r2SCAN with HSE06 band edges gives arsenic replacing oxygen in cubic yttrium(III) oxide [Ia-3, No. 206] (remark: further charges may be stable) a (3+/+) defect level above the top of the valence band of 2.02 eV, a (3+/+) defect level below the bottom of the conduction band of 3.63 eV, a (+/−) defect level above the top of the valence band of 3.41 eV and a (+/−) defect level below the bottom of the conduction band of 2.25 eV.
DFT (r2SCAN) gives hexagonal LiTaO2(10-10) surface [P63/mmc, No. 194] (terminated by Ta (out of TaO2) over 2 O (out of TaO2) and 2 Li) a Δz of surface Ta (positive away from the slab center) of -0.08 Å.
DFT (r2SCAN) gives orthorhombic MnFeAl2(001) surface [Pmmm, No. 47] (terminated by half a layer of Mn over Al) a surface energy γ of 1.99 J/m2.
hybrid DFT (HSE06) predicts that monoclinic CdAl4O7(111) surface [C2/c, No. 15] (terminated by O over Cd, Al and O, from the bulk band edges) has an electron affinity (EA) of 3.43 eV.
r2SCAN with HSE06 band edges predicts that a vacant nitrogen site in γ-tantalum oxide nitride (site 4i at 0.05 0 0.86, in the growth that favours it most) (remark: further charges may be stable) has a defect formation energy at the valence band maximum (q = +3) of -4.88 eV, a defect formation energy at the valence band maximum (q = +2) of -2.45 eV and a defect formation energy at the valence band maximum (q = +1) of -0.06 eV.
r2SCAN with HSE06 band edges gives O vacancy in Bi6MgO8(SO4)2 [C2] (site 2b at 0 0.28 0.5) (remark: further charges may be stable) a (2+/0) defect level above the top of the valence band of 2.69 eV and a (2+/0) defect level below the bottom of the conduction band of 1.62 eV.
r2SCAN with HSE06 band edges gives a vacant bismuth site in triclinic Bi6Ti3TeO18 [P1, No. 1] (site 1a at 0.28 0.48 0.61, in the growth that favours it most) a defect formation energy at the valence band maximum (q = +2) of 3.89 eV, a defect formation energy at the valence band maximum (q = +1) of 3.70 eV, a defect formation energy at the valence band maximum (q = 0) of 4.40 eV and a defect formation energy at the valence band maximum (q = -3) of 7.41 eV.
RPA+ on r2SCAN's orbitals gives ruthenium diffusing interstitially in zinc-blende aluminium arsenide (q=+2) (remark: At the highest saddle the closed shell isn't the lowest electronic state; If the spin changes on the way, to 2 unpaired electrons, the barrier in r2SCAN in the smaller cell could be as low as 2.23 eV; If the spin changes on the way, to 4 unpaired electrons, the barrier in r2SCAN could be as low as 2.14 eV; If the spin changes on the way, to 4 unpaired electrons, the barrier in HSE06 could be as low as 2.14 eV; r2SCAN's gap at that k-point is only 0.36 eV in one structure, and the RPA is unsure at small gaps) a 3D migration barrier of 2.35 eV.